First-principles data

reaction MoO(Cp)* → Mo(Cp)* + O* on Mo(111) / rev-vdW-DF2 (remark: this method puts whole depositions too far uphill) / energy of reaction with all species adsorbed separately -0.27 eV
anatase TiO₂ in No. 141, Y atom occupying a Ti lattice site (YTi), using elemental reference phases for the atomic chemical potentials / rev-vdW-DF2 with HSE06 band edges (remark: not checked against measurements) / defect formation enthalpy with the Fermi energy at midgap 1.29 eV / stable charge state q at midgap EF -1 e
the reaction CH2CO* → CH2C* + O* on W(110) / RPBE//rev-vdW-DF2 (remark: not checked against measurements) / energy of reaction with all species adsorbed separately -1.57 eV
ZrO₂ (polar orthorhombic Pca2₁) doped with Gd on 18.8% of the cation sublattice and charge-balanced by vacancies on 4.69% of O sites, zero external stress, random alloy modelled by one Zr₂₆Gd₆O₆₁ SQS / r²SCAN+rVV10 (remark: the polar phase is strongly distorted; a more distorted form of the stress-free polar phase is lower) / mean BEC of Gd 4.00 e / mean BEC of Zr 5.30 e / mean BEC of O -2.65 e
single gas-phase pair of neutral Zn and Pb atoms, lowest-lying state found, rV(r)/(Z_1Z_2) in atomic units / scalar-relativistic r²SCAN (remark: not checked against measurements; lacks spin-orbit coupling, which matters here) / Coulomb screening factor for atoms 1.1 Å apart 0.00407 / Coulomb screening factor for atoms 1.2 Å apart 0.00281 / Coulomb screening factor for atoms 1.3 Å apart 0.00194 / Coulomb screening factor for atoms 1.4 Å apart 0.00134 / Coulomb screening factor for atoms 1.5 Å apart 0.000922 / Coulomb screening factor for atoms 1.6 Å apart 0.000628
single substitutional P impurity in the surface plane of Pd(100) / BEEF-vdW on rescaled rev-vdW-DF2 geometries (remark: the same calculation in rev-vdW-DF2 missed its lab check on pure metals) / substitutional impurity formation energy (μ_P set by gaseous PH₃ minus 3/2 H₂, μ_Pd by bulk solid Pd) -1.83 eV / ΔE_seg (this site minus the equivalent site at 3.9 Å depth) -0.77 eV
CC(O)O adsorbed on Ru(10-15) / optB88-vdW//rev-vdW-DF2 (remark: the same calculation in rev-vdW-DF2 missed its lab check) / energy of formation from CH₄(g), H₂O(g) and H₂(g) 1.75 eV
hydrogenated amorphous silicon carbonitride (SiCN:H) with 39% H (modelled as Si36N22C28H54), reaction Si-N + NH3 → Si-NH2 + H-N of one molecule with one Si-N bond, at one 1.72 Å bond picked as typical, with the attacked Si bonded to 3 N and 1 C, and the leaving N to 1 H and 2 Si at angles of 118° and 128° to the bond, before the molecule comes / r²SCAN+rVV10 (remark: the glass is a bond-switching model) / Bader charge on the attacked Si atom 3.05 e / Bader charge on the leaving N atom -1.97 e